Simulation summary

Q: What does transition-state theory on RPBE//r2SCAN+rVV10 give for the etch step CCl4(g) → CCl3 (on 1 Sr) + Cl (on 2 Sr), where the CCl3 is held only through its Cl, with no bond from its C to the surface (CCl4 breaking its C-Cl bond) on bare tetragonal SrTiO3(001), SrO-ended (1.21 nm² cell) (remark: not checked against measurements; a structure isn't fully relaxed; the path was followed in a higher electronic state)?
A: The log10 of the reaction rate per free site (s⁻¹) from the gas at 1 Torr and 25 °C is -15.8, the log10 of the reaction rate per free site (s⁻¹) from the gas at 1 Torr and 250 °C is -7.9 and the log10 of the reaction rate per free site (s⁻¹) from the gas at 1 Torr and 600 °C is -3.6.

Task: estimate the transition-state theory on HSE06-D3(BJ)//r2SCAN+rVV10 with a CCSD(T) cluster correction result for the etch step (*O)2SiF2 + HCl(g) → (*O)SiClF2 + *OH (HCl breaking the Si-O back bond; once the site has reacted with 1 HF) on α-cristobalite SiO2(101) with 4.9 NH2 per nm² (1.63 nm² cell) (remark: r2SCAN+rVV10 missed its lab check on barriers; the surface is metastable, as it has a lower form).
Answer: log10 of the reaction rate per free site in s⁻¹ from the gas phase at 1 Torr and 25 °C -19.0, log10 of the reaction rate per free site in s⁻¹ from the gas phase at 1 Torr and 250 °C -10.0 and log10 of the reaction rate per free site in s⁻¹ from the gas phase at 1 Torr and 600 °C -5.1

Task: estimate the transition-state theory on r2SCAN+rVV10 result for the etch step (*N)(*O)2Si(NH2) + HF(g) → (*N)(*O)SiF(NH2) + *OH (HF breaking the Si-O back bond) on non-crystalline Si2N2O with functional groups at areal densities of 1.7 nm⁻² (NH2), 3.4 nm⁻² (OH) and 3.4 nm⁻² (NH) (cleavage of the 1.63 Å bond of the Si initially coordinated by O at 1.63 and 1.64 Å and N at 1.71 and 1.72 Å, cell area 1.18 nm²) (remark: this method missed its lab check on barriers; its edge-sharing tetrahedra may be unusually reactive; one patch of a glass that a learned potential made; one site of one small amorphous model; the surface is metastable, as it has a lower form).
Answer: log10 of the reaction rate per free site in s⁻¹ from the gas phase at 1 Torr and 250 °C 1.5, log10 of the reaction rate per free site in s⁻¹ from the gas phase at 1 Torr and 600 °C 1.9, log10 of the elementary-step rate constant in s⁻¹ from the adsorbed state at T = 25 °C -4.4, log10 of the elementary-step rate constant in s⁻¹ from the adsorbed state at T = 250 °C 3.1 and log10 of the elementary-step rate constant in s⁻¹ from the adsorbed state at T = 600 °C 7.2

Q: What does transition-state theory on HSE06-D3(BJ)//r2SCAN+rVV10 with a CCSD(T) cluster correction give for the etch step (*N)2(*NH)Sn(NH2) + HF(g) → (*N)2(*NH)SnF + NH3(g) (HF replacing NH2; Sn in place of the reacting Si atom) on β-Si3N4(0001) slab capped with 6.0 NH2/nm² and 6.0 NH/nm² (1.50 nm² slab model) (remark: r2SCAN+rVV10 missed its lab check on barriers)?
A: The log10 of the reaction rate per free site in s⁻¹ from the gas phase at 1 Torr and 600 °C is 4.0, the log10 of the elementary-step rate constant in s⁻¹ from the adsorbed state at T = 25 °C is 6.0, the log10 of the elementary-step rate constant in s⁻¹ from the adsorbed state at T = 250 °C is 8.8 and the log10 of the elementary-step rate constant in s⁻¹ from the adsorbed state at T = 600 °C is 10.3.

Task: estimate the transition-state theory on HSE06-D3(BJ)//r2SCAN+rVV10 result for the reaction SiH3Cl(g) → SiH2Cl* + H* (dissociative adsorption; SiH2Cl goes to the Sn atom and H to the Ge atom) at neighbouring atoms of two dimers in one row (bare Ge and bare Sn) on clean Ge(001) 2×1 (lateral cell area of 2.56 nm²) (remark: r2SCAN+rVV10 missed its lab check on barriers).
Answer: log10 of the reaction rate per free site in s⁻¹ from the gas at 1 Torr and 300 °C -0.8, log10 of the reaction rate per free site in s⁻¹ from the gas at 1 Torr and 400 °C -0.4, log10 of the reaction rate per free site in s⁻¹ from the gas at 1 Torr and 500 °C -0.1, log10 k_ads→TS (k in s⁻¹) at 300 °C 5.1, log10 k_ads→TS (k in s⁻¹) at 400 °C 6.1 and log10 k_ads→TS (k in s⁻¹) at 500 °C 6.8

Q: What does transition-state theory on HSE06-D3(BJ)//r2SCAN+rVV10 give for the reaction SiCl4(g) → SiCl3* + Cl* (dissociative adsorption; SiCl3 goes to the Ge rest atom and Cl to the Ge adatom) at an adatom and the nearest rest atom (bare Ge and bare Ge) on clean Ge(111)-2×2 with adatoms (1.66 nm² cell) (remark: r2SCAN+rVV10 missed its lab check on barriers)?
A: The log10 of the reaction rate per free site in s⁻¹ from the gas at 1 Torr and 300 °C is 1.7, the log10 of the reaction rate per free site in s⁻¹ from the gas at 1 Torr and 400 °C is 1.7, the log10 of the reaction rate per free site in s⁻¹ from the gas at 1 Torr and 500 °C is 1.6, the log10 k_ads→TS (k in s⁻¹) at 300 °C is 7.1, the log10 k_ads→TS (k in s⁻¹) at 400 °C is 7.8 and the log10 k_ads→TS (k in s⁻¹) at 500 °C is 8.3.

Q: What does transition-state theory on ωB97M-V//r2SCAN+rVV10 give for the reaction OH* + EtOH → OEt* + H2O (surface group's replacement) on anatase TiO2(001) ALD starting surface with 4.7 terminal hydroxyls (OH) per nm² (lateral cell area of 1.28 nm²) (remark: not checked against measurements; the products lie above the transition state)?
A: The log10 of the reaction rate per free site in s⁻¹ from the gas at 1 Torr and 200 °C is 4.4, the log10 of the reaction rate per free site in s⁻¹ from the gas at 1 Torr and 300 °C is 3.8, the log10 of the reaction rate per free site in s⁻¹ from the gas at 1 Torr and 400 °C is 3.4, the log10 k_ads→TS (k in s⁻¹) at 100 °C is 8.6, the log10 k_ads→TS (k in s⁻¹) at 200 °C is 9.5 and the log10 k_ads→TS (k in s⁻¹) at 300 °C is 10.1.

Task: estimate the transition-state theory on HSE06-D3(BJ)//r2SCAN+rVV10 result for the etch step (*Si)(*SiH)2Si(NH2) + HF(g) → (*Si)(*SiH)SiF(NH2) + *SiH2 (HF breaking the Si-Si chain bond) on Si(110):H (1 H per top Si) (1.25 nm² slab model) (remark: r2SCAN+rVV10 missed its lab check on barriers).
Answer: log10 of the reaction rate per free site in s⁻¹ from the gas phase at 1 Torr and 25 °C -25.1, log10 of the reaction rate per free site in s⁻¹ from the gas phase at 1 Torr and 250 °C -13.3, log10 of the reaction rate per free site in s⁻¹ from the gas phase at 1 Torr and 600 °C -6.9, log10 of the elementary-step rate constant in s⁻¹ from the adsorbed state at T = 25 °C -22.8, log10 of the elementary-step rate constant in s⁻¹ from the adsorbed state at T = 250 °C -7.7 and log10 of the elementary-step rate constant in s⁻¹ from the adsorbed state at T = 600 °C 0.4

Q: What does transition-state theory on r2SCAN+rVV10 give for the etch step (*Ge)2(*SiH)Ge• + SF4(g) → (*Ge)2(*SiH)GeF + SF3(g) (the dangling bond taking F from SF4) on Si0.5Ge0.5(100)-(2×1), with one H on each dimer atom (1.22 nm² cell) (remark: this method missed its lab check on barriers; one random arrangement of the alloy; semilocal DFT tends to lower or remove radicals' barriers)?
A: The log10 of the reaction rate per free site in s⁻¹ from the gas phase at 1 Torr and 25 °C is 1.8, the log10 of the reaction rate per free site in s⁻¹ from the gas phase at 1 Torr and 250 °C is 1.8, the log10 of the reaction rate per free site in s⁻¹ from the gas phase at 1 Torr and 600 °C is 2.0, the log10 of the elementary-step rate constant in s⁻¹ from the adsorbed state at T = 25 °C is 5.0, the log10 of the elementary-step rate constant in s⁻¹ from the adsorbed state at T = 250 °C is 8.4 and the log10 of the elementary-step rate constant in s⁻¹ from the adsorbed state at T = 600 °C is 10.3.

Task: estimate the transition-state theory on rev-vdW-DF2//r2SCAN+rVV10 result for the ligand transfer F* + SiBr4 → Br* + SiFBr3, which hands Br to a top Hf atom (originally bonded to 6 F) on HfF4(100) (1.52 nm² cell) (remark: r2SCAN+rVV10 missed its lab check on barriers).
Answer: log10 of the reaction rate per free site (s⁻¹) from the gas at 1 Torr and 150 °C -7.1, log10 of the reaction rate per free site (s⁻¹) from the gas at 1 Torr and 250 °C -5.8, log10 of the reaction rate per free site (s⁻¹) from the gas at 1 Torr and 350 °C -4.9, log10 k_ads→TS (s⁻¹) at 150 °C, adsorbed state as reactant 1.6, log10 k_ads→TS (s⁻¹) at 250 °C, adsorbed state as reactant 3.6 and log10 k_ads→TS (s⁻¹) at 350 °C, adsorbed state as reactant 4.9

Q: What does transition-state theory on HSE06-D3(BJ)//r2SCAN+rVV10 give for the reaction AsH3(g) → AsH2* + H* (dissociative adsorption) at two atoms of one trimer (bare As and bare As) on clean InAs(111)B-2×2 (1.92 nm² cell) (remark: r2SCAN+rVV10 missed its lab check on barriers)?
A: The log10 of the reaction rate per free site in s⁻¹ from the gas at 1 Torr and 400 °C is -8.5, the log10 of the reaction rate per free site in s⁻¹ from the gas at 1 Torr and 550 °C is -6.3, the log10 of the reaction rate per free site in s⁻¹ from the gas at 1 Torr and 700 °C is -4.7, the log10 k_ads→TS (k in s⁻¹) at 400 °C is -1.8, the log10 k_ads→TS (k in s⁻¹) at 550 °C is 0.9 and the log10 k_ads→TS (k in s⁻¹) at 700 °C is 2.7.

Task: estimate the transition-state theory on HSE06-D3(BJ)//r2SCAN+rVV10 result for the reaction SiCl4(g) → SiCl3* + Cl* (dissociative adsorption) at the two atoms of one dimer (bare Si and bare Si) on otherwise H-terminated 3C-SiC(001)-(2×1) surface (lateral cell area of 1.52 nm²) (remark: r2SCAN+rVV10 missed its lab check on barriers).
Answer: log10 of the reaction rate per free site in s⁻¹ from the gas at 1 Torr and 1100 °C 3.2, log10 of the reaction rate per free site in s⁻¹ from the gas at 1 Torr and 1350 °C 3.1, log10 of the reaction rate per free site in s⁻¹ from the gas at 1 Torr and 1600 °C 3.0, log10 k_ads→TS (k in s⁻¹) at 1100 °C 11.5, log10 k_ads→TS (k in s⁻¹) at 1350 °C 11.6 and log10 k_ads→TS (k in s⁻¹) at 1600 °C 11.6

Task: estimate the transition-state theory on HSE06-D3(BJ)//r2SCAN+rVV10 result for the reaction O-Al(OiPr)2* + H2O → O-Al(OH)(OiPr)* + iPrOH (co-reactant's ligand exchange; following O-H* + Al(OiPr)3 → O-Al(OiPr)2* + iPrOH; the grafted Al is bonded to one O and two OH of the surface) on hydroxylated α-Al2O3(0001), with 15.3 bridging OH per nm² (1.37 nm² cell) (remark: r2SCAN+rVV10 missed its lab check on barriers; the products lie above the transition state).
Answer: log10 of the reaction rate per free site in s⁻¹ from the gas at 1 Torr and 100 °C 4.7, log10 of the reaction rate per free site in s⁻¹ from the gas at 1 Torr and 200 °C 4.1, log10 of the reaction rate per free site in s⁻¹ from the gas at 1 Torr and 300 °C 3.6, log10 of the reaction rate per free site in s⁻¹ from the gas at 1 Torr and 400 °C 3.4, log10 k_ads→TS (k in s⁻¹) at 100 °C 8.5 and log10 k_ads→TS (k in s⁻¹) at 200 °C 9.4

Task: estimate the transition-state theory on ωB97M-V//r2SCAN+rVV10 result for the reaction H2S(g) → SH* + H* (dissociative adsorption; SH goes to the In atom and H to the P atom) at two bonded surface atoms (bare In and bare P) on clean cation-polar (A) InP(111)-2×2 surface (lateral cell area of 1.80 nm²) (remark: r2SCAN+rVV10 missed its lab check on barriers).
Answer: log10 of the reaction rate per free site in s⁻¹ from the gas at 1 Torr and 400 °C 0.2, log10 of the reaction rate per free site in s⁻¹ from the gas at 1 Torr and 550 °C 0.7, log10 of the reaction rate per free site in s⁻¹ from the gas at 1 Torr and 700 °C 1.1, log10 k_ads→TS (k in s⁻¹) at 400 °C 6.9, log10 k_ads→TS (k in s⁻¹) at 550 °C 7.8 and log10 k_ads→TS (k in s⁻¹) at 700 °C 8.4

Task: estimate the transition-state theory on RPBE//r2SCAN+rVV10 result for the reaction GaCl(g) + H* → GaHCl* (insertion in a surface bond) at a surface N atom on H-covered InN(000-1) (H on three top atoms in four, 1.30 nm² cell) (remark: not checked against measurements).
Answer: log10 of the reaction rate per free site in s⁻¹ from the gas at 1 Torr and 550 °C -3.1, log10 of the reaction rate per free site in s⁻¹ from the gas at 1 Torr and 700 °C -2.2, log10 k_ads→TS (k in s⁻¹) at 400 °C 0.4, log10 k_ads→TS (k in s⁻¹) at 550 °C 2.7 and log10 k_ads→TS (k in s⁻¹) at 700 °C 4.3

Q: What does transition-state theory on RPBE//r2SCAN+rVV10 give for the ligand transfer F* + HBr → Br* + HF, which hands Br to a top Al atom (originally bonded to 4 F and 2 O) on a-AlOF (A = 1.39 nm² per surface cell) (remark: r2SCAN+rVV10 missed its lab check on barriers; a higher saddle may lie on the way; one site of one small amorphous model; the barrier may be largely the molecule's release from another site; the starting site has a lower form)?
A: The log10 of the reaction rate per free site (s⁻¹) from the gas at 1 Torr and 150 °C is -8.7, the log10 of the reaction rate per free site (s⁻¹) from the gas at 1 Torr and 250 °C is -6.7 and the log10 of the reaction rate per free site (s⁻¹) from the gas at 1 Torr and 350 °C is -5.3.